compound & symmetry & case & functional & energy of formation [eV] \\
\hline
Ag$_8$SeTe$_3$ & P1, No. 1 & neutral vacant Ag site (next to 3 Ag, 1 Se and 3 Te), 24-atom cell, from the pure elements & PBEsol & 0.25 \\
AuPd$_9$Sn$_2$ & P4/mmm, No. 123 & neutral Au-on-Sn antisite, 24-atom cell, from the pure elements & r2SCAN+D3(BJ)-ATM & 1.60 \\